DFT results

transition-state theory on HSE06-D3(BJ)//r²SCAN+rVV10 with a ωB97M-V cluster correction predicts that the etch step (*O)SiF3 + CH3F(g) → *OCH3 + SiF4(g) (CH3F breaking the last Si-O back bond; once the site has reacted with 2 HF) on amorphous SiO₂ with a surface OH density of 4.1 nm⁻² (surface Si with pre-reaction bonds to F of 1.56, 1.57 and 1.57 Å and to O of 1.60 Å, of which the 1.60 Å one breaks, lateral cell area 1.45 nm²) (remark: r2SCAN+rVV10 missed its lab check on barriers; one patch of a glass that a learned potential made; one site of one small amorphous model; the surface is metastable, as it has a lower form) has a base-10 logarithm of the reaction rate in s⁻¹ per unoccupied site, starting from the gaseous reactant at 1 Torr and 25 °C of -31.5, a base-10 logarithm of the reaction rate in s⁻¹ per unoccupied site, starting from the gaseous reactant at 1 Torr and 250 °C of -17.3, a base-10 logarithm of the reaction rate in s⁻¹ per unoccupied site, starting from the gaseous reactant at 1 Torr and 600 °C of -9.5, a log₁₀[k(25 °C)/s⁻¹] for reaction from the adsorbed complex of -26.8, a log₁₀[k(250 °C)/s⁻¹] for reaction from the adsorbed complex of -10.5 and a log₁₀[k(600 °C)/s⁻¹] for reaction from the adsorbed complex of -1.8. transition-state theory on rev-vdW-DF2//r²SCAN+rVV10 predicts that the reaction GeH4(g) → GeH3* + H* (dissociative adsorption; GeH3 goes to the Si atom and H to the Ge atom) at two bonded surface atoms (bare Si and bare Ge) on otherwise H-terminated Si(110) (1.25 nm² surface cell) (remark: r2SCAN+rVV10 missed its lab check on barriers; a lower path may exist; one fragment hasn't reached its own site) has a log₁₀ of the rate of crossing the barrier from the gas, per free site, in s⁻¹, at p = 1 Torr and T = 400 °C of 1.0, a log₁₀ of the rate of crossing the barrier from the gas, per free site, in s⁻¹, at p = 1 Torr and T = 600 °C of 1.6, a log₁₀ of the rate of crossing the barrier from the gas, per free site, in s⁻¹, at p = 1 Torr and T = 800 °C of 2.0, a log₁₀ of the rate of crossing the barrier from the gas, per free site, in s⁻¹, at p = 1 Torr and T = 1000 °C of 2.3, a lg(k/s⁻¹), adsorbed state → TS, at 400 °C of 8.3 and a lg(k/s⁻¹), adsorbed state → TS, at 600 °C of 9.3. transition-state theory on r²SCAN+rVV10 gives the etch step (*Si)(*SiH)2SiBr + HF(g) → (*Si)(*SiH)SiBrF + *SiH2 (HF breaking the Si-Si chain bond) on Si(110), with one H on each top Si atom (1.25 nm² cell) (remark: this method missed its lab check on barriers) a base-10 logarithm of the reaction rate in s⁻¹ per unoccupied site, starting from the gaseous reactant at 1 Torr and 25 °C of -29.3, a base-10 logarithm of the reaction rate in s⁻¹ per unoccupied site, starting from the gaseous reactant at 1 Torr and 250 °C of -15.5, a base-10 logarithm of the reaction rate in s⁻¹ per unoccupied site, starting from the gaseous reactant at 1 Torr and 600 °C of -8.0, a log₁₀[k(25 °C)/s⁻¹] for reaction from the adsorbed complex of -23.9 and a log₁₀[k(250 °C)/s⁻¹] for reaction from the adsorbed complex of -8.6.